Calculated properties

r2SCAN+rVV10 run on melt-quenched amorphous 40GeO2–17.3Nb2O5–16Ta2O5–26.7HfO2 (mol%) (remark: a learned potential made the glass) finished: average Born effective charge of Ge = 3.85 e, average Born effective charge of Hf = 5.13 e, average Born effective charge of Nb = 5.77 e, average Born effective charge of O = -2.27 e, average Born effective charge of Ta = 5.78 e
r2SCAN+rVV10 run on amorphous Si51P26Y23 oxide (remark: a learned potential made the glass) finished: average Born effective charge of O = -1.71 e, average Born effective charge of P = 3.55 e, average Born effective charge of Si = 3.31 e, average Born effective charge of Y = 3.63 e
r2SCAN+rVV10 run on melt-quenched amorphous 92SiO2–8SrO (mol%) (remark: a learned potential made the glass) finished: average Born effective charge of O = -1.63 e, average Born effective charge of Si = 3.19 e, average Born effective charge of Sr = 2.36 e
r2SCAN+rVV10 run on melt-quenched amorphous 93Nb2O5–7La2O3 (mol%) (remark: a learned potential made the glass) finished: average Born effective charge of La = 4.85 e, average Born effective charge of Nb = 6.22 e, average Born effective charge of O = -2.52 e
r2SCAN+rVV10 run on melt-quenched amorphous 64.2SnO2–25.8In2O3–10.1WO3 (mol%) (remark: a learned potential made the glass) finished: average Born effective charge of In = 3.41 e, average Born effective charge of O = -2.10 e, average Born effective charge of Sn = 4.12 e, average Born effective charge of W = 5.85 e
r2SCAN+rVV10 run on melt-quenched amorphous 61.5HfO2–35.9BaO–2.6Sc2O3 (mol%) (remark: a learned potential made the glass) finished: average Born effective charge of Ba = 2.77 e, average Born effective charge of Hf = 4.61 e, average Born effective charge of O = -2.41 e, average Born effective charge of Sc = 3.51 e
r2SCAN+rVV10 run on amorphous Si69Ba25Al6 oxide (remark: a learned potential made the glass) finished: average Born effective charge of Al = 2.61 e, average Born effective charge of Ba = 2.57 e, average Born effective charge of O = -1.71 e, average Born effective charge of Si = 3.11 e
r2SCAN+rVV10 run on melt-quenched amorphous Si40Se60 (remark: a learned potential made the glass) finished: average Born effective charge of Se = -1.18 e, average Born effective charge of Si = 1.77 e
r2SCAN+rVV10 run on amorphous Ti35Te65 oxide (remark: a learned potential made the glass) finished: average Born effective charge of O = -2.39 e, average Born effective charge of Te = 4.52 e, average Born effective charge of Ti = 5.27 e
r2SCAN+rVV10 run on melt-quenched amorphous 65SiO2–35ZnO (mol%) (remark: a learned potential made the glass) finished: average Born effective charge of O = -1.69 e, average Born effective charge of Si = 3.21 e, average Born effective charge of Zn = 1.99 e
r2SCAN+rVV10 run on melt-quenched amorphous 41.8La2O3–58.2SiO2 (mol%) (remark: a learned potential made the glass) finished: average Born effective charge of La = 4.05 e, average Born effective charge of O = -2.16 e, average Born effective charge of Si = 3.14 e
r2SCAN+rVV10 run on amorphous Sn29In28Al25Ga18 oxide (remark: a learned potential made the glass) finished: average Born effective charge of Al = 2.86 e, average Born effective charge of Ga = 2.99 e, average Born effective charge of In = 3.27 e, average Born effective charge of O = -2.01 e, average Born effective charge of Sn = 3.95 e
r2SCAN+rVV10 run on melt-quenched amorphous 32.5Sc2O3–39.7ZrO2–27.8HfO2 (mol%) (remark: a learned potential made the glass) finished: average Born effective charge of Hf = 4.96 e, average Born effective charge of O = -2.52 e, average Born effective charge of Sc = 3.82 e, average Born effective charge of Zr = 5.03 e
r2SCAN+rVV10 run on amorphous Si59Mg41 oxide (remark: a learned potential made the glass) finished: average Born effective charge of Mg = 2.05 e, average Born effective charge of O = -1.67 e, average Born effective charge of Si = 3.09 e
r2SCAN+rVV10 run on melt-quenched amorphous 66.7In2O3–33.3ZnO (mol%) (remark: a learned potential made the glass) finished: average Born effective charge of In = 3.24 e, average Born effective charge of O = -2.16 e, average Born effective charge of Zn = 2.16 e
r2SCAN+rVV10 run on melt-quenched amorphous As32Se68 (remark: a learned potential made the glass) finished: average Born effective charge of As = 1.75 e, average Born effective charge of Se = -0.82 e
r2SCAN+rVV10 run on melt-quenched amorphous 58.1HfO2–16.3Al2O3–25.6SiO2 (mol%) (remark: a learned potential made the glass) finished: average Born effective charge of Al = 2.94 e, average Born effective charge of Hf = 4.66 e, average Born effective charge of O = -2.10 e, average Born effective charge of Si = 3.50 e
r2SCAN+rVV10 run on melt-quenched amorphous 78.6La2O3–21.4SiO2 (mol%) (remark: a learned potential made the glass) finished: average Born effective charge of La = 4.04 e, average Born effective charge of O = -2.51 e, average Born effective charge of Si = 3.06 e
r2SCAN+rVV10 run on melt-quenched amorphous 74.3SiO2–8.6P2O5–11.4CaO–5.7Y2O3 (mol%) (remark: a learned potential made the glass) finished: average Born effective charge of Ca = 2.39 e, average Born effective charge of O = -1.68 e, average Born effective charge of P = 3.46 e, average Born effective charge of Si = 3.24 e, average Born effective charge of Y = 3.56 e
r2SCAN+rVV10 run on amorphous Ta73Hf19La8 oxide (remark: a learned potential made the glass) finished: average Born effective charge of Hf = 5.29 e, average Born effective charge of La = 4.55 e, average Born effective charge of O = -2.46 e, average Born effective charge of Ta = 5.92 e
r2SCAN+rVV10 run on melt-quenched amorphous 51.5SnO2–17In2O3–19.9ZnO–11.7WO3 (mol%) (remark: a learned potential made the glass) finished: average Born effective charge of In = 3.38 e, average Born effective charge of O = -2.08 e, average Born effective charge of Sn = 4.12 e, average Born effective charge of W = 5.55 e, average Born effective charge of Zn = 2.25 e
r2SCAN+rVV10 run on melt-quenched amorphous Ge35Sn15Te35Se15 (remark: a learned potential made the glass) finished: average Born effective charge of Ge = 2.07 e, average Born effective charge of Se = -2.79 e, average Born effective charge of Sn = 3.44 e, average Born effective charge of Te = -2.38 e
r2SCAN+rVV10 run on melt-quenched amorphous La0.29Hf0.26Al0.24Zr0.21O1.583N0.101 (remark: a learned potential made the glass) finished: average Born effective charge of Al = 2.87 e, average Born effective charge of Hf = 4.75 e, average Born effective charge of La = 4.19 e, average Born effective charge of N = -2.97 e, average Born effective charge of O = -2.42 e, average Born effective charge of Zr = 4.80 e
r2SCAN+rVV10 run on melt-quenched amorphous 67Al2O3–33La2O3 (mol%) (remark: a learned potential made the glass) finished: average Born effective charge of Al = 2.69 e, average Born effective charge of La = 3.96 e, average Born effective charge of O = -2.07 e
r2SCAN+rVV10 run on melt-quenched amorphous Sb36Ge24Te26S14 (remark: a learned potential made the glass) finished: average Born effective charge of Ge = 1.75 e, average Born effective charge of S = -2.56 e, average Born effective charge of Sb = 1.29 e, average Born effective charge of Te = -2.07 e
r2SCAN+rVV10 run on melt-quenched amorphous 47.2Ta2O5–15.4Bi2O3–26TiO2–11.4HfO2 (mol%) (remark: a learned potential made the glass) finished: average Born effective charge of Bi = 4.61 e, average Born effective charge of Hf = 5.28 e, average Born effective charge of O = -2.56 e, average Born effective charge of Ta = 6.20 e, average Born effective charge of Ti = 4.91 e
r2SCAN+rVV10 run on melt-quenched amorphous 61In2O3–39Al2O3 (mol%) (remark: a learned potential made the glass) finished: average Born effective charge of Al = 2.79 e, average Born effective charge of In = 3.22 e, average Born effective charge of O = -2.03 e
r2SCAN+rVV10 run on amorphous Si59Al33Li8 oxide (remark: a learned potential made the glass; the cells have voids) finished: average Born effective charge of Al = 2.69 e, average Born effective charge of Li = 1.09 e, average Born effective charge of O = -1.66 e, average Born effective charge of Si = 3.17 e
r2SCAN+rVV10 run on melt-quenched amorphous 81.6ZrO2–11.7La2O3–6.7TiO2 (mol%) (remark: a learned potential made the glass) finished: average Born effective charge of La = 4.31 e, average Born effective charge of O = -2.58 e, average Born effective charge of Ti = 4.60 e, average Born effective charge of Zr = 5.09 e
r2SCAN+rVV10 run on melt-quenched amorphous 55HfO2–45TiO2 (mol%) (remark: a learned potential made the glass) finished: average Born effective charge of Hf = 5.24 e, average Born effective charge of O = -2.56 e, average Born effective charge of Ti = 4.99 e
r2SCAN+rVV10 run on melt-quenched amorphous Si0.78Al0.14B0.08O1.519N0.247 (remark: a learned potential made the glass) finished: average Born effective charge of Al = 2.65 e, average Born effective charge of B = 2.22 e, average Born effective charge of N = -1.96 e, average Born effective charge of O = -1.67 e, average Born effective charge of Si = 3.19 e
r2SCAN+rVV10 run on melt-quenched amorphous 30.9Al2O3–30.2SiO2–25.9HfO2–12.9Ta2O5 (mol%) (remark: a learned potential made the glass) finished: average Born effective charge of Al = 2.96 e, average Born effective charge of Hf = 4.69 e, average Born effective charge of O = -2.00 e, average Born effective charge of Si = 3.40 e, average Born effective charge of Ta = 5.08 e